Q: What does r²SCAN on r²SCAN+rVV10 geometries give for a C atom (in C4H12NSi; bonded to 3 H and Si; one of 2 alike) of the adsorbed product of the step O-H* + SiMe2(NMe2)2 → O-SiMe2(NMe2)* + HNMe2 on hydroxylated m-HfO2(-111) slab with 2.3 singly coordinated and 2.3 bridge-bonded OH groups per nm² of surface (coverage 0.76 per nm²) (remark: the product may have lower forms)?
A: The Bader charge on C in the ground state is -0.69 e, the QTAIM charge of C in the presence of the core hole, including the hole's charge is -1.40 e, the ΔN_Bader of the adsorbate (core-hole state minus ground state, overestimates charge transfer) is 0.12 and the initial-state C 1s CLS range over like atoms (max − min) is 0.22 eV.

Task: estimate the r²SCAN on r²SCAN+rVV10 geometries result for a C atom (in a molecule with no bond to the surface; bonded to 2 O and C) of intact adsorbed acetic acid on α-cristobalite SiO2(101) with 4.9 single silanols per nm² (coverage 0.61 per nm²).
Answer: Bader charge on C in the ground state 1.61 e

Task: estimate the r²SCAN on r²SCAN+rVV10 geometries result for a C atom (in C2H6N; bonded to 3 H and N; C-N 1.44 Å) of the adsorbed product of the step Ta(NMe2)5 → Ta(NMe2)4* + NMe2* on clean (0001) surface of ruthenium (coverage 0.99 per nm²) (remark: the product may have lower forms).
Answer: Bader charge on C in the ground state 0.37 e, QTAIM charge of C in the presence of the core hole, including the hole's charge -0.77 e and ΔN_Bader of the adsorbate (core-hole state minus ground state, overestimates charge transfer) 0.66

Task: estimate the r²SCAN on r²SCAN+rVV10 geometries result for a C atom (bonded to 4 C) of intact adsorbed tBuCOOH on amorphous Al2O3 with a surface OH density of 7.2 nm⁻² (coverage 0.90 per nm²) (remark: one small patch, and a learned potential made the glass; the surface is metastable, as it has a lower form).
Answer: Bader charge on C in the ground state 0.09 e, QTAIM charge of C in the presence of the core hole, including the hole's charge -1.00 e and ΔN_Bader of the adsorbate (core-hole state minus ground state, overestimates charge transfer) 0.08